First-principles data

PBEsol run on PbCdTe2 (R3m) finished: frequency of the lowest Γ-point optical mode (negative values denote imaginary frequencies) = 13.95 cm^-1